Calculated properties

* Cu₆WTi₂ (P6/mmm): mBEEF formation energy per atom -0.01 eV per atom
* Lu₂Li₂STe₃ (C2): r2SCAN+D3(BJ)-ATM formation energy per atom -1.40 eV per atom
* BaRa3F8 (Pm-3m): DFT-r2SCAN formation energy per atom -4.10 eV per atom
* CoTa₈Si₃ (P422): DFT-r2SCAN formation energy per atom -0.53 eV per atom